DFT results

Within PBEsol, the (110) surface of Ta3MoSi2 (space group Fmm2) (6.5 Å film) is found to have a specific surface energy of 2.68 J/m2. Within SevenNet-0 (machine-learned potential), a SrTiN<sub>2</sub>(100) slab (space group P4/nmm) (5.8 Å slab) is found to have a specific surface energy of 1.06 J/m2. an Ag<sub>6</sub>Cu(11-20) slab (space group R-3m) (4.3 Å slab) was studied in PBEsol, where its specific surface energy equals 1.25 J/m2. Within PBEsol, a HgSbAs(11-20) slab (space group R3m) (5.8 Å slab) is found to have a specific surface energy of 0.37 J/m2. a TaFe<sub>4</sub>Al<sub>3</sub>(110) slab (space group P4/mmm) (6.2 Å slab) was studied in PBEsol, where its specific surface energy equals 2.51 J/m2. The (001) surface of SrIn2Bi (space group Pmmn) (15.2 Å film) was studied in PET-OMat-S (machine-learned potential), where its specific surface energy equals 0.42 J/m2. Within PBEsol, the (110) surface of TaAu4 (space group I4/mmm) (6.2 Å film) is found to have a specific surface energy of 1.59 J/m2. an YbCuAs<sub>2</sub>(100) slab (space group P4/nmm) (3.9 Å slab) was studied in HSE06 (remark: doubtful: it includes the strain energy of another functional's geometry), where its specific surface energy equals 0.67 J/m2. a LiMoOsAl(110) slab (space group F-43m) (10.6 Å slab) was studied in MACE-MPA-0 (machine-learned potential), where its specific surface energy equals 1.87 J/m2. Within HSE06, a TaCo<sub>6</sub>Al<sub>5</sub>(010) slab (space group Cmmm) (6.1 Å slab) (remark: doubtful: it includes the strain energy of another functional's geometry) is found to have a specific surface energy of 1.86 J/m2. Within HSE06, a Sc<sub>6</sub>Ag<sub>5</sub>Sn(001) slab (space group Immm) (14.4 Å slab) (remark: doubtful: it includes the strain energy of another functional's geometry) is found to have a specific surface energy of 1.28 J/m2. Within PBEsol, a Pd<sub>2</sub>Sn<sub>4</sub>Sb(10-11) slab (space group R-3m) (7.7 Å slab) is found to have a specific surface energy of 0.58 J/m2.